First-principles data

[PBEsol on HSE06 geometries] monoclinic HfO2 [P2_1/c, monoclinic], W_{Hf}-V_{O} associate, charge +1, spin 1/2, on the O site with 4 Hf at a mean 2.20 Å, about C1 symmetry, nucleus: Hf with 6 O at 2.03 to 2.25 Å, 3.38 Å from the atom with the most spin (remark: hardly checked against measurements for such a metal; the isotropic part lacks core polarization): isotropic ¹⁷⁷Hf hyperfine coupling a = -5.73 MHz, axial ¹⁷⁷Hf hyperfine coupling b (A∥ = a + 2b) = -0.84 MHz
[HSE06] HfZrO4 [Pc], S on O's site, polar orthorhombic phase, Hf and Zr in alternate (001) planes, charge -1, spin 1/2, on the O site with 1 Hf and 2 Zr at a mean 2.11 Å, about C1 symmetry, nucleus: Hf with 7 O at 2.06 to 2.24 Å, 3.29 Å from the atom with the most spin (remark: hardly checked against measurements for such a metal; the isotropic part lacks core polarization): isotropic ¹⁷⁷Hf hyperfine coupling a = 15.9 MHz, axial ¹⁷⁷Hf hyperfine coupling b (A∥ = a + 2b) = -0.83 MHz